Simulation summary

## ScSe2Y (R3m)
HISS results
computed bandgap: 0.00 eV

## ordered Ca0.25Sr0.75S (P4/mmm)
LDA (VWN) results
computed bandgap: 2.26 eV